Calculated properties

La3RuIn (space group P6_3/mmc, hexagonal) by r2SCAN meta-GGA → volume 30.1 Å³ per atom
CaPtGe2 (space group Immm, orthorhombic), (100) facet by r2SCAN meta-GGA → workfunction 4.04 eV
Sc2FeIr5B2 (space group P4/mbm, tetragonal) by r2SCAN meta-GGA → bulk modulus B 251 GPa
TiRuAs (space group Ima2, orthorhombic) by derived from VASP (r2SCAN) and from the RPA on formation and cohesion (on r2SCAN's orbitals) → random-phase approximation energy of formation relative to the DFT value 0.04 eV atom⁻¹
Ti3AlC2 (space group P6_3/mmc, hexagonal) by the RPA on formation and cohesion (on r2SCAN's orbitals) → RPA cohesive energy 6.03 eV atom⁻¹
Cr8O21 (space group P-1, triclinic) by HSE06 hybrid DFT → formation energy from the elements -1.49 eV atom⁻¹; vs experiment: formation enthalpy = -4677.7 kJ/mol (298 K)
TbSc2 (space group R-3m, rhombohedral), (10-14) facet by r2SCAN meta-GGA → workfunction 3.40 eV
AgCdAlTe3 (space group C222_1, orthorhombic) by r2SCAN+rVV10 → volume 31.6 Å³ per atom
ordered Ga0.5Al0.5Sb (space group R3m, rhombohedral) by HSE06 hybrid DFT → calculated direct band gap 0.99 eV, calculated fundamental gap including spin–orbit effects 0.76 eV
Rb2SiAs2 (space group Ibam) by r2SCAN+rVV10 → total magnetic moment per atom 0.00 μ_B/atom
Sc3SiTe2 (space group C2/m, monoclinic) by r2SCAN meta-GGA → bulk modulus B 70 GPa
CaNi4As3 (space group P4/mmm) by r2SCAN meta-GGA → volume 15.1 Å³ per atom
GaSnO3 (space group P-31m, trigonal), (11-23) facet by DFT (PBEsol) → surface formation energy 0.83 J m-2
Zn2V4O9 (space group C2/c, monoclinic) by r2SCAN+U → density 5.12 g cm⁻³, formation energy with respect to competing phases 42 meV atom⁻¹
Si by AFQMC on cohesion (with the RPA's size correction) → E_coh (AFQMC) 4.758 eV atom⁻¹, fraction of the cohesive energy due to electron correlation 37 %; vs experiment: cohesive energy = 4.63 eV per atom (diamond structure)
RuSe2 (space group Pa-3, cubic) by r2SCAN meta-GGA → rigidity modulus 103 GPa, Young's modulus 252 GPa